Calculated properties

With LDA on r2SCAN geometries, we obtain for the γ-line for a rigid shift of 1/6[112̄] on the (111) plane of Al (Fm3̄m, No. 225) (2% biaxial compressive strain in the plane) (remark: not checked against measurements) a unstable stacking fault energy (relaxed only along the normal) of 169 mJ/m² and a fault energy after the whole slip (relaxed only along the normal) of 131 mJ/m².